Computed values

With TASK, we obtain for an O vacancy with 2 N in place of 2 O beside it near the interface of amorphous SiO2 on amorphous InGaZnO4 (model 2) (2.3 Å into the amorphous InGaZnO4 from interface 1) (remark: one site in one model; shallow levels aren't counted; a nearby site is lower; a lower state of another sort isn't counted; the defect moves or rebonds away from this site; includes a wider rearrangement of the stack; its depth differs with its charge) a stable charge with the Fermi level at the VBM of amorphous InGaZnO4 of 4 e and a stable charge with the Fermi level at the CBM of amorphous InGaZnO4 of 0.00 e.
With HSE06, we obtain for aluminum substituting for gallium together with added fluorine near the amorphous Al2O3/amorphous InGaZnO4 interface (d_int = 6.3 Å (in a-InGaZnO4, from interface #1)) (remark: one site in one model; shallow levels aren't counted) a stable charge with the Fermi level at the VBM of amorphous InGaZnO4 of 0.00 e and a stable charge with the Fermi level at the CBM of amorphous InGaZnO4 of -1 e.